Computed values

monoclinic CuKPuSSe2 in P2_1/m by r2SCAN+rVV10 => average volume per atom 26.0 Å³/atom